Calculated properties

According to r²SCAN, the Rh vacancy on Al/Rh-terminated CsCl-type RhAl(211) (ideal cut) (remark: not checked against measurements; uses lower magnetic states in which it wasn't relaxed; this ideal face wouldn't be stable in equilibrium) has an effective formation energy (stoichiometric bulk reference, 300 °C) of -0.02 eV.

According to PBEsol on HSE06 geometries, a pair made of the O self-interstitial and Al on the Ga site in β-Ga2O3 (charge +1, spin 1/2, on the Ga site with 6 O at a mean 2.00 Å, about C1 symmetry, nucleus: Ga with 4 O at 1.79 to 2.06 Å, 2.41 Å from the atom with the most spin) (remark: the isotropic part lacks core polarization) has an isotropic hf interaction constant a of ⁶⁹Ga of -5.76 MHz and an axial hyperfine coupling constant b of ⁶⁹Ga (with A∥ = a + 2b) of 1.33 MHz.

At the LAK on r²SCAN geometries level, an O atom (bonded to 1 In, 2 Ga and 1 Zn; 3.65 Å from the defect) at interstitial H (charge -1; as a hydroxyl; nearest metals Ga at 2.4 Å, Ga at 2.7 Å, In at 2.7 Å, Ga at 2.8 Å and Ga at 3.1 Å) in amorphous indium gallium zinc oxide with an atomic ratio of In:Ga:Zn = 2:1:1 (remark: such values missed their lab check; a learned potential made the glass; the structure isn't a minimum in HSE06; it may ionize in a larger cell; metals trap two of the electrons, and in HSE06 such forms are almost never as stable as charge +1) shows a ¹⁷O quadrupole coupling C_Q (eQV_zz/h) of -1.89 MHz.

At the r²SCAN+rVV10//rev-vdW-DF2 level, the reaction HN(CH3)2* → CH3NHCH2* + H* on Cu(111) (remark: not checked against measurements) shows a ΔE_r (each adsorbed species calculated separately) of 0.71 eV.

At the PBEsol level, a 6-atom Ir cluster on the bare TiC(100) surface (most stable configuration found, no reaction with the surface) (remark: the same calculation in r2SCAN+rVV10 missed its lab check; a larger cell may hold a lower, longer shape) shows an energy per atom to break the cluster up completely into isolated adatoms on the surface of 1.22 eV, a formation energy per atom with respect to bulk metal of 1.21 eV, an E_b/n relative to isolated gas-phase atoms (positive = bound) of 7.17 eV, a binding energy relative to separate adsorbed clusters of 4 and 2 atoms (positive if bound) of 2.52 eV and a binding energy relative to separate adsorbed clusters of 3 and 3 atoms (positive if bound) of 2.30 eV.

At the DD-r²SCAN level, an interstitial Ir atom in sapphire (Al2O3) (spin magnetic moments of 0 and 1 μB in charge states +3 and +2, respectively, metastable in charge state +2) (remark: the same atoms are lower as another defect) shows a (3+/2+) triple donor level above the valence band of 5.56 eV and a (3+/2+) triple donor level below the conduction band of 4.59 eV.

At the LAK on r²SCAN geometries level, an O atom (bonded to 3 In; 3.15 Å from the defect) at interstitial H (charge -1; as a hydroxyl; nearest metals Ga at 2.4 Å, In at 2.7 Å, In at 2.8 Å, In at 2.8 Å and In at 3.2 Å) in non-crystalline In-Ga oxide of metal composition In:Ga = 2:1 (remark: such values missed their lab check; a learned potential made the glass; it may ionize in a larger cell; metals trap two of the electrons, and in HSE06 such forms are almost never as stable as charge +1) shows a ¹⁷O quadrupole coupling C_Q (eQV_zz/h) of 4.31 MHz.

At the B3LYP-D4/C-PCM level, the third transition state in the aqueous cleavage of the Si-Si bond of Si(SiH3)F2-SiH3 (a cluster model of silicon) by NH3 (3 further explicit waters, etchant at 1 mol/L, associative path; at this point: 2 H transfers) shows a distance between the central Si and the leaving Si of 5.344 Å and an abs(ν_imag) of 745 cm^-1.